DFT results

At the GW (G0W0 from PBE) level, sodium chloride (NaCl) (at 4 GPa) shows a calculated band gap of 8.56 eV. In experiments on NaCl (rock-salt, Fm-3m) at ambient pressure, the band gap is 8.5 eV (approximate).

At the PET-OMat-S (machine-learned potential) level, tetragonal lanthanum dicarbide (at 8 GPa) shows a lowest optical phonon at the zone centre (negative if imaginary) of 302.9 cm⁻¹.